Simulation summary

formula, space group, case, functional, result
CdIn2GeN4, I-42m, "temperature: 300, grain: 20", r2SCAN+rVV10, c-axis lattice thermal conductivity at 300 K from the Boltzmann transport equation with r2SCAN 34.60 W/(m·K)
Pd12P2H5, No. 99, spin-orbit: if heavy, linear response in r2SCAN, electron-phonon coupling strength 1.11
Rb4Zn6Ga4SnBi8Sb4, I-42m, -, r²SCAN, theoretical density 6.66 g/cm³; energy relative to competing phases 20 meV/atom; cohesion energy 2.25 eV atom⁻¹
TlNbO2F2, No. 7, -, r2SCAN+rVV10, computed energy gap 3.2 eV
K6AlO3, No. 2, "wavelength: 633, thickness: 10", r²SCAN, "smallest principal plasma frequency ħω_p 1.67 eV; plasma frequency anisotropy ωp,mid/ωp,max along the principal axes 0.72; reflectance at 633 nm 59 %; plasmonic quality factor −ε1/ε2 at 633 nm 1.58; lightness in CIE L*a*b* colour space 69; a* value 9"
AuSbTe, No. 15, temperature: 300, r2SCAN+rVV10, c-axis lattice thermal conductivity at 300 K from the Boltzmann transport equation with r2SCAN 2.88 W/(m·K)
MgGa2SiN4, R-3, -, r²SCAN, E_form -0.7 eV atom⁻¹
KNaMg2H2F4, No. 123, -, HSE06, computed minimum direct band gap 6.87 eV